{"compound": "Bi4AuPd2", "space_group": "R-3m, rhombohedral", "system": "(10-11) surface, film 7.8 angstroms in thickness", "method": "r²SCAN", "vacuum work function [eV]": 4.20}
{"compound": "VWMoGe6", "space_group": "Fmm2", "system": "(100) surface, 9.3 Å film", "method": "r²SCAN", "net magnetization [μ_B/atom]": 0.27}
{"compound": "Ni2MoSi2", "space_group": "P4/mbm, tetragonal", "method": "OFR2", "near-Fermi-level density of states (DOS, window half-width ≈ 0.4 eV) [states/eV per atom]": 0.245}
{"compound": "ZnKSb", "space_group": "P-6m2, hexagonal", "system": "Al_Zn center, 1 out of 8", "method": "HLE16", "remark": "doubtful: the moment doesn't fit the electron count, so bands are partly filled on this k-mesh", "theoretical maximum bandgap in the neighbourhood of the Fermi energy [eV]": 0.295, "theoretical electronic gap between occupied and empty levels [eV]": 0.000}
{"compound": "CuIr2Sc4Mg", "space_group": "R-3m, rhombohedral", "method": "GGA-PBEsol", "near-Fermi-level density of states (DOS, window half-width ≈ 0.4 eV) [states/eV per atom]": 0.662}
{"compound": "La3Cu2BiO8", "space_group": "P4mm", "method": "SCAN+rVV10", "spin polarisation in the vicinity of the Fermi level [%]": -1.10, "maximum site-projected spin moment [Bohr magnetons]": 0.041}
{"compound": "In2Cu3Pd4", "space_group": "C2/m, monoclinic", "method": "MACE-MPA-0 (machine-learned potential)", "lowest optical phonon frequency at Γ (imaginary shown as negative) [1/cm]": 58.32}
{"compound": "AgPdSr2", "space_group": "P4/mmm, tetragonal", "system": "Mg_Sr center, 1 out of 16", "method": "r2SCAN+SOC", "near-Fermi-level density of states (DOS, window half-width ≈ 0.4 eV) [states/eV per atom]": 0.445}
{"compound": "Mn4PAs3", "space_group": "Pm", "method": "HSE12s", "theoretical band-gap energy [eV]": 0.00}
{"compound": "Cu4Zn3Al2", "space_group": "P-3m1", "method": "PET-OMat-S (machine-learned potential)", "Voigt–Reuss–Hill shear modulus [GPa]": 26.13, "E_VRH [GPa]": 72.75, "c11 [GPa]": 195.5, "c12 [GPa]": 86.98, "c13 [GPa]": 60.65, "c33 [GPa]": 206.3}
{"compound": "GaCuLa", "space_group": "P31m, trigonal", "system": "neutral V_Cu center (next to 3 Ga and 6 La), 27-atom host supercell", "method": "GGA-PBEsol", "near-Fermi-level density of states (DOS, window half-width ≈ 0.4 eV) [states/eV per atom]": 0.600}
{"compound": "BaIrGa2", "space_group": "P63/mmc", "system": "Pb substituting for Ga, 1 in 16", "method": "r²SCAN", "substitution energy E_sub [eV]": 0.61}